Crystal & Space group & System & lab value & Theory & Remark & Result \\
\hline
triclinic Ge3Si2Sn & P1 & Al_Si (site 4 of 4), on 1 of 12 sublattice sites & - & PBEsol & - & calculated energy separation between the highest filled and lowest empty states 0.000 eV \\
W3GeSi5 & Cm & neutral O interstitial, 27-atom cell & - & PBE & - & maximum change in position of a host atom 0.316 Å \\
(001)-oriented rocksalt lead(II) telluride surface & Fm-3m & 12.9 Å thin film & - & optB88-vdW & - & surface energy 0.33 J/m2 \\
In2GaAlSb3As & Cm & - & - & vdW-DF-C09 & - & cell volume per atom 30.7 Å³ per atom \\
monoclinic Ge3N8Si2Sn & Pm & - & - & AM05 & doubtful: it includes the strain energy of another functional's geometry & E_f -0.30 eV per atom \\
alpha-sodium metaaluminate & - & H_i (q = 0), periodic cell with 52 atoms & - & r2SCAN & - & calculated largest energy gap near the Fermi level 2.654 eV; calculated energy separation between the highest filled and lowest empty states 2.654 eV \\
TiPdSi2 & P21/m & - & - & PBE & - & electronic DOS in a window of about ±0.2 eV centered on the Fermi energy 0.355 states/eV per atom \\
trigonal Ge11Pb & P3m1 & - & - & GFN1-xTB (tight binding) & - & electronic DOS in a window of about ±0.4 eV centered on the Fermi energy 0.130 states/eV per atom \\
rhombohedral BiSbTe3 & R3m & free-standing 2D crystal, N = 3 layers & - & HSE06@PBE & doubtful & CBM depth below vacuum 4.30 eV \\
cubic ordered Ta0.75Nb0.25C & Pm-3m & - & - & LDA & - & cell volume per atom 10.7 Å³ per atom \\
delafossite copper indium oxide & - & - & - & PBE & - & calculated energy band gap 0.28 eV \\
(111)-oriented cubic gold surface & Fm-3m & 9.5 Å thin film & work function = 5.3 eV (single crystal, (111) face) & PBEsol & - & work function 5.26 eV \\
monoclinic ordered Ge1.5Si1.5N4 & Pm & V_N (q = 0) (site 4 of 8), periodic cell with 28 atoms & - & PBE & - & average nearest-neighbor outward relaxation at the defect site -0.018 Å; maximum change in position of a host atom 0.034 Å \\
SnSiC2 & P3m1 & neutral Sn-on-Si antisite (site 3 of 3), 36-atom cell, from the pure elements & - & PBEsol & - & formation energy E_f 1.30 eV \\
ordered Mo0.5W0.5S2 & - & free-standing 2D crystal & - & PBEsol & - & a 3.144 Å; mean nearest-neighbour distance 2.394 Å; height difference Δz between the highest and lowest atoms 3.126 Å; Mo–neighbour distance averaged over the 6 closest atoms 2.395 Å; W–neighbour distance averaged over the 6 closest atoms 2.395 Å \\
monoclinic BiSb5Te9 & Cm & free-standing 2D crystal, 1L & - & PET-MAD-S 1.6+D3(BJ) (machine-learned potential) & - & energy of cleavage 0.35 J/m2 \\